According to HISS, interstitial O near the interface of SiO2 on 4H-SiC(11-20) (1.7 Å into the 4H-SiC from interface 2, bonded to 3 Si at charge +2, bonded to 1 C + 1 Si at charge -2) (remark: one site in one model; a metastable level in HSE06; includes a wider rearrangement of the stack; the same calculation in HSE06 missed its lab check) has a 0/-1 CTL referenced to the 4H-SiC VBM of 3.46 eV and a -1/-2 CTL referenced to the 4H-SiC VBM of 3.50 eV.